Task: estimate the DFT (PBEsol) result for tetragonal hafnium ruthenium titanium silicide (HfRuTiSi$_2$) (space group #119).
Answer: bulk modulus 180 GPa

Task: estimate the PET-OMat-S (machine-learned potential) result for monoclinic intermetallic Sr$_2$CuIn$_3$ (space group #8).
Answer: bulk modulus 38 GPa

Task: estimate the PET-OMAD-S (machine-learned potential) result for cubic intermetallic W$_3$Cr (space group #223).
Answer: bulk modulus 291 GPa

Task: estimate the MACE-MPA-0 (machine-learned potential) result for tetragonal ordered Mg$_{0.5}$Hg$_{0.5}$BeTe$_2$ (space group #111).
Answer: bulk modulus 49 GPa

Q: What does PET-OMAD-S+D3(BJ) (machine-learned potential) give for Zn3SeTe2 (space group Imm2)?
A: The bulk modulus is 58 GPa.

Q: What does HSE06+D3(BJ) give for monoclinic Hf2 I6 O3 Th1 (space group #8)?
A: The bulk modulus is 54 GPa.

Q: What does HSE06 hybrid DFT give for cubic intermetallic SrPd$_7$ (space group #225)?
A: The bulk modulus is 124 GPa.

Task: estimate the HSE06 hybrid DFT result for cubic intermetallic CaLaPdCu (space group #216).
Answer: bulk modulus 54 GPa

Q: What does DFT (PBEsol) give for GaAl3N3P (space group Amm2)?
A: The bulk modulus is 150 GPa.

Q: What does MACE-MPA-0 (machine-learned potential) give for tetragonal B1 Ga1 S4 Sr1 (space group #125)?
A: The bulk modulus is 40 GPa.

Task: estimate the rVV10 result for Cd2HgS2Se (space group P1).
Answer: bulk modulus 37 GPa

Q: What does SOGGA give for monoclinic Hg1 Pb1 S3 Se1 Sn2 (space group #6)?
A: The bulk modulus is 40 GPa.